Simulation summary

Pt2Ge in P31m / LDA / density of states within about 0.4 eV of the Fermi level 0.225 states/eV per atom